Simulation summary

- boron nitride in F-43m, Li_i: HSE r_min(Li–N), charge state q = +1 1.61 angstrom